Computed values

transition-state theory on HSE06-D3(BJ)//r²SCAN+rVV10 with a CCSD(T) cluster correction predicts that the etch step (*O)3SiF + Cl(g) → (*O)2SiClF + *O• (Cl• breaking the Si-O back bond, from the Si side) on amorphous SiO2 film surface carrying 4.1 fluorine atoms per nm² (starting geometry around one Si atom: Si-F bond of 1.56 Å, Si-O bonds of 1.61, 1.62 and 1.63 Å, in a cell of 1.45 nm²) (remark: this method missed its lab check on barriers; one patch of a glass that a learned potential made; one site of one small amorphous model; semilocal DFT tends to lower or remove radicals' barriers; the surface is metastable, as it has a lower form; without the halogen atom's spin-orbit coupling) has a log10(rate/s⁻¹) per free site, from the gas at 1 Torr and 25 °C of -19.8, a log10(rate/s⁻¹) per free site, from the gas at 1 Torr and 250 °C of -9.7 and a log10(rate/s⁻¹) per free site, from the gas at 1 Torr and 600 °C of -4.2. transition-state theory on r²SCAN+rVV10 predicts that the etch step (*Ge)(*GeH)2Ge• + COF2(g) → (*Ge)(*GeH)2GeF + COF(g) (the dangling bond taking F from COF2) on (110) surface of germanium with every outermost atom terminated by a single hydrogen atom (A_cell = 1.36 nm²) (remark: this method missed its lab check on barriers; semilocal DFT tends to lower or remove radicals' barriers) has a log10(r/s⁻¹) for barrier crossing per vacant site from the gas at 1 Torr and 25 °C of -14.7, a log10(r/s⁻¹) for barrier crossing per vacant site from the gas at 1 Torr and 250 °C of -7.1, a log10(r/s⁻¹) for barrier crossing per vacant site from the gas at 1 Torr and 600 °C of -2.8, a decadic logarithm of the barrier-crossing rate constant in s⁻¹ from the adsorbed state at 25 °C of -6.9 and a decadic logarithm of the barrier-crossing rate constant in s⁻¹ from the adsorbed state at 250 °C of 1.6. transition-state theory on ωB97M-V//r²SCAN+rVV10 with a CCSD(T) cluster correction predicts that the reaction Si3H8(g) + H* → SiH3* + Si2H6(g) (exchange with a surface group; the molecule's Si atom gives one of its own H atoms to the leaving group, and takes the surface's) at a surface Si atom on H-terminated Si(001)-(2×1) under +1.5% in-plane strain (in-plane supercell area 2.44 nm²) (remark: not checked against measurements) has a log10(rate/s⁻¹) per free site from the gas at 1 Torr, 400 °C of -10.1, a log10(rate/s⁻¹) per free site from the gas at 1 Torr, 600 °C of -7.3, a log10(rate/s⁻¹) per free site from the gas at 1 Torr, 800 °C of -5.6, a log10(rate/s⁻¹) per free site from the gas at 1 Torr, 1000 °C of -4.3, a log k (base 10, s⁻¹) referenced to the adsorbed state, T = 400 °C of -2.3 and a log k (base 10, s⁻¹) referenced to the adsorbed state, T = 600 °C of 1.2. transition-state theory on rev-vdW-DF2//r²SCAN+rVV10 gives the etch step Cl2(g) → Cl (held as an anion, near the surface but with no covalent bond to it) + Cl (on the site's own Ge and its neighbour Si), with the surface's Ge-Si (the named bond) parted (the first reaction of Cl2 near the Ge-Si dimer bond of (*Si)2(*SiCl)GeCl) on Si0.5Ge0.5(100)-(2×1) with one Cl per dimer atom (near the site: one Si atom starts bonded to Cl at 2.04, Ge at 2.38, Ge at 2.39, Ge at 2.46 Å, 1.22 nm² cell) (remark: r2SCAN+rVV10 missed its lab check on barriers; another bond may react more easily; one random arrangement of the alloy) a log10(rate/s⁻¹) per free site, from the gas at 1 Torr and 25 °C of -2.7, a log10(rate/s⁻¹) per free site, from the gas at 1 Torr and 250 °C of -0.5, a log10(rate/s⁻¹) per free site, from the gas at 1 Torr and 600 °C of 0.8, a common logarithm of the elementary-step rate constant in s⁻¹ at 25 °C, referenced to the adsorbed state of 4.3 and a common logarithm of the elementary-step rate constant in s⁻¹ at 250 °C, referenced to the adsorbed state of 7.5. transition-state theory on HSE06-D3(BJ)//r²SCAN+rVV10 predicts that the etch step (*N)2(*NH)SiF + HF(g) → (*N)2SiF2···*NH2 (HF adding across the Si-N back bond (to *NH)) on β-Si3N4 (0001) slab with 6.0 surface NH2 and 6.0 surface NH per square nanometer (1.50 nm² slab cell) (remark: r2SCAN+rVV10 missed its lab check on barriers) has a log10(rate/s⁻¹) per free site, from the gas at 1 Torr and 250 °C of -5.6, a log10(rate/s⁻¹) per free site, from the gas at 1 Torr and 600 °C of -2.4, a common logarithm of the elementary-step rate constant in s⁻¹ at 25 °C, referenced to the adsorbed state of -13.1, a common logarithm of the elementary-step rate constant in s⁻¹ at 250 °C, referenced to the adsorbed state of -2.1 and a common logarithm of the elementary-step rate constant in s⁻¹ at 600 °C, referenced to the adsorbed state of 3.7. transition-state theory on RPBE//r²SCAN+rVV10 gives the ligand transfer F* + HBr → Br* + HF, which hands Br to the added Zr atom (originally bonded to 6 F) on β-ZrF4(100) decorated with a single ZrF4 unit (1.54 nm² slab cell) (remark: r2SCAN+rVV10 missed its lab check on barriers) a log10(rate/s⁻¹) per free site, from the gas at 1 Torr and 150 °C of -3.2, a log10(rate/s⁻¹) per free site, from the gas at 1 Torr and 250 °C of -2.2 and a log10(rate/s⁻¹) per free site, from the gas at 1 Torr and 350 °C of -1.5. transition-state theory on ωB97M-V//r²SCAN+rVV10 gives the reaction MeOH → OMe* + H* (dissociative adsorption) on bare GaAs(110) (1.35 nm² cell) (remark: r2SCAN+rVV10 missed its lab check on barriers) a log10(rate/s⁻¹) per free site from the gas at 1 Torr, 200 °C of -4.7, a log10(rate/s⁻¹) per free site from the gas at 1 Torr, 300 °C of -3.5, a log10(rate/s⁻¹) per free site from the gas at 1 Torr, 400 °C of -2.7, a log k (base 10, s⁻¹) referenced to the adsorbed state, T = 100 °C of -8.1, a log k (base 10, s⁻¹) referenced to the adsorbed state, T = 200 °C of -3.7 and a log k (base 10, s⁻¹) referenced to the adsorbed state, T = 300 °C of -0.8.